Computed values

compound	symmetry	system	method	remark	result
tetragonal K2AlF5	P4/mmm, #123	-	GGA-PBE	-	calculated band gap 6.4 eV
Li2PdH4	I4/mmm	neutral Pd-on-Li antisite, 28-atom cell, from the pure elements	revTPSS	doubtful: it includes the strain energy of another functional's geometry	E_f 2.6 eV
tetragonal CdCl2	P-4m2, #115	nanosheet, 5-layer	r²SCAN+D3(BJ)	doubtful: the cell may not be fully relaxed	cleavage energy 0.2 J/m²
AlB2-type YB2	-	Sc_Y defect, substituted fraction x = 1/8	WC	-	mean density of states in a window of roughly ±0.4 eV centred on E_F 0.338 states/eV per atom
SiO2	I4/mcm	neutral Si vacancy, 24-atom cell	LDA	-	net spin magnetic moment per cell 4 Bohr magnetons; largest local magnetic moment (spin contribution) 0.680 Bohr magnetons
rhombohedral ordered AlP0.25As0.75	R3m, #160	Sn_Al defect (site 1 of 4), +3% (0001) biaxial strain ({111} of the parent cubic lattice), 1 out of 16 replaced	LDA	doubtful	net spin magnetic moment per cell 0.007 Bohr magnetons; largest local magnetic moment (spin contribution) 0.001 Bohr magnetons
trigonal BeGeAs2	P3m1, #156	(11-20) face, 3.8 Å thick	GGA-PBEsol	-	electron affinity 4.2 eV
PdNiGe2	Pmn21	(100) surface, 7.1 Å film	GGA-PBE	-	average nearest-neighbor distance 2.390 Å; distance between the top and bottom atomic planes of the slab 5.174 Å; minimum interatomic distance 2.310 Å
hexagonal Sc3Al	P6_3/mmc, #194	-	SevenNet-0 (machine-learned potential)	-	enthalpy of formation -0.3 eV/atom
cubic ZrNF	F-43m, #216	(110) face, 5.5 Å thick	HSE06	-	calculated band gap 3.7 eV
trigonal CoAgCu2Al6	P3m1, #156	-	GGA-PBEsol	-	volume per atom 15 Å³ per atom
3C-SiC	F-43m	In substituting for Si, 1 in 16	GGA-PBE	doubtful: it includes the strain energy of another functional's geometry	substitution energy 4.3 eV
trigonal Ga2Al2N3P	P3m1, #156	-	GGA-PBEsol	-	mean density of states in a window of roughly ±0.4 eV centred on E_F 0.075 states/eV per atom
PbCdTe2	R-3m	(11-20) surface, 8.8 Å film	optB86b-vdW	-	electron affinity 4.3 eV
trigonal Pb6S5Se	P-3m1, #164	(10-10) face, 10.9 Å thick	GGA-PBEsol	-	electron affinity 4.1 eV
orthorhombic Ge2N2O	Cmc2_1, #36	(010) face, 8.8 Å thick	HSE06@PBE	-	calculated min. direct gap 2.897 eV